First-principles data

When the (010) facet of monoclinic ordered Cs0.4Li0.6At [C2/m] (9.6 Å thin film) is calculated with TASK (remark: doubtful), the calculated Eg (direct) is 5.481 eV.